Computed values

We ran evGW@r²SCAN on K2AuSb (space group Cmcm) and found that its theoretical largest eigenvalue gap in the neighborhood of the Fermi level is 1.615 eV and its theoretical electronic gap between occupied and empty levels is 1.615 eV. When monoclinic Mg3In2SnO8 (space group Cm, monoclinic) is calculated with HISS, the theoretical largest eigenvalue gap in the neighborhood of the Fermi level is 3.938 eV and the theoretical electronic gap between occupied and empty levels is 3.938 eV. We ran HSEsol on the Hg_In defect (site 2 of 4) in monoclinic In4AlP2As3 (space group Cm, monoclinic) (substituted fraction x = 1/12) (remark: doubtful) and found that its theoretical largest eigenvalue gap in the neighborhood of the Fermi level is 0.504 eV. When the As_Bi defect (site 1 of 2) in tetragonal KNaMg2Bi2 (space group P4mm, tetragonal) (substituted fraction x = 1/8) is calculated with rMS-RPBEl, the theoretical largest eigenvalue gap in the neighborhood of the Fermi level is 0.286 eV and the theoretical electronic gap between occupied and empty levels is 0.286 eV. We ran HSE06+D3(BJ) on trigonal SnPt3S4Se4 (space group P-3m1, trigonal) and found that its theoretical largest eigenvalue gap in the neighborhood of the Fermi level is 0.901 eV and its theoretical electronic gap between occupied and empty levels is 0.901 eV. We ran OFR2 on SbSI (space group C2/m) and found that its theoretical largest eigenvalue gap in the neighborhood of the Fermi level is 1.433 eV and its theoretical electronic gap between occupied and empty levels is 1.433 eV. In experiments on SbSI (phase not stated), the band gap is 2.0 eV (approximate value). We ran HSE on the Ga_Ge defect in tetragonal hafnium germanate (space group P-42_1m, tetragonal) (substituted fraction x = 1/4) and found that its theoretical largest eigenvalue gap in the neighborhood of the Fermi level is 4.418 eV and its theoretical electronic gap between occupied and empty levels is 0.000 eV. We ran HSE on the Cs_Rb defect in orthorhombic RbCu2I3 (space group Pnma, orthorhombic) (substituted fraction x = 1/8) and found that its theoretical largest eigenvalue gap in the neighborhood of the Fermi level is 3.488 eV and its theoretical electronic gap between occupied and empty levels is 3.488 eV. When rhombohedral Na3VO3S (space group R3c, rhombohedral) is calculated with HSE, the theoretical largest eigenvalue gap in the neighborhood of the Fermi level is 4.304 eV and the theoretical electronic gap between occupied and empty levels is 4.304 eV. When the As_O defect (site 1 of 2) in tetragonal strontium aluminum niobate (space group I4/m, tetragonal) (substituted fraction x = 1/24) is calculated with GGA-PBEsol, the theoretical largest eigenvalue gap in the neighborhood of the Fermi level is 1.600 eV and the theoretical electronic gap between occupied and empty levels is 0.000 eV. We ran HSE on Br substituting for I in FrICl2 (space group R-3m) (1 in 8) and found that its theoretical largest eigenvalue gap in the neighborhood of the Fermi level is 3.532 eV and its theoretical electronic gap between occupied and empty levels is 3.532 eV. We ran GGA-PBEsol on MgGa2SiN4 (space group I-42m) and found that its theoretical largest eigenvalue gap in the neighborhood of the Fermi level is 2.754 eV and its theoretical electronic gap between occupied and empty levels is 2.754 eV. We ran r²SCAN-L on K substituting for Ba in BaW2O6 (space group C2/m) (1 in 4) and found that its theoretical largest eigenvalue gap in the neighborhood of the Fermi level is 1.571 eV and its theoretical electronic gap between occupied and empty levels is 0.000 eV. We ran HSE on V substituting for Sn in stannite Cu2CdSnS4 (space group I-42m) (1 in 4) and found that its theoretical largest eigenvalue gap in the neighborhood of the Fermi level is 1.142 eV, its theoretical electronic gap between occupied and empty levels is 1.142 eV, its M_tot per cell is 1 μB and its highest spin moment of any atom is 1.243 μB. In experiments on undoped Cu2CdSnS4 (tetragonal, I-42m), the band gap is 1.4 eV. When the Br_Cl defect (18-fold site) in hexagonal Ba7F12Cl2 (space group P-6, hexagonal) (substituted fraction x = 1/4) is calculated with HSE, the theoretical largest eigenvalue gap in the neighborhood of the Fermi level is 7.264 eV and the theoretical electronic gap between occupied and empty levels is 7.264 eV. When orthorhombic Mg2PbSnSe4 (space group Pmm2, orthorhombic) is calculated with GGA-PBEsol, the theoretical largest eigenvalue gap in the neighborhood of the Fermi level is 0.629 eV and the theoretical electronic gap between occupied and empty levels is 0.629 eV.